Computed values

formula; symmetry; functional; remark; mixing energy relative to MnCoAl2 and MnCoIn2 in the P4/mmm structure [meV/atom]
orthorhombic MnCoAlIn; Imma, orthorhombic; GGA-PBEsol; doubtful: it includes the strain energy of another functional's geometry; 100.3